Simulation summary

Cs4Pb2Cl4IBr3 (space group Amm2, no. 38) by DFT-LDA (remark: doubtful: it includes the strain energy of another functional's geometry) → mixing enthalpy with respect to I4/mmm Cs2PbCl2Br2 and I4/mmm Cs2PbCl2I2 2.139 meV per atom
Cs2PbCl2IBr (space group Fmm2) by WC (remark: doubtful: it includes the strain energy of another functional's geometry) → mixing enthalpy with respect to I4/mmm Cs2PbCl2Br2 and I4/mmm Cs2PbCl2I2 1.864 meV per atom